Computed values

Within DD-RSH-CAM, Cr_Mg in normal spinel magnesium aluminum oxide (remark: less sure for a partly filled d or f shell; a charge may not be stable; the carriers may be the host's own; the host's gap may be too wide; this method missed its lab check) is found to have a transition level above valence band (+4/+3) of 0.15 eV, a transition level below conduction band (+4/+3) of 9.08 eV, a transition level above valence band (+3/+2) of 0.28 eV and a transition level below conduction band (+3/+2) of 8.95 eV.